Simulation summary

## c-boron nitride, complex of a Mg-on-B substitution and a N-site vacancy, charge +1, spin 1/2, about C3v symmetry, nucleus: B with 4 N at 1.55 to 1.57 Å, 2.58 Å from the atom with the most spin, mean of 3 alike
PBEsol on HSE06 geometries results
isotropic hyperfine parameter a for ¹¹B: 3.19 MHz
b(¹¹B) (A∥ = a + 2b): 0.66 MHz
Voronoi atomic spin population ρ: 0.004 electrons